At the r2SCAN+rVV10 level, the reaction Ru(acac)2(CO)2 → Ru(acac)2(CO)* + CO* (Ru(acac)2(CO)2 = bis(acetylacetonato)dicarbonylruthenium) at a full inhibitor layer of acetylacetone (enol) (bound by Hacac → C5H7O2* + ½ H2; 2.5 per nm²), less one molecule per cell, on bare Ru(0001) (1.57 nm² cell) shows a shorter active Ru-C distance in the transition state of 1.96 Å, a longer reacting Ru-C distance at the transition state of 2.69 Å and a reacting Ru–Ru distance in the transition state of 2.96 Å.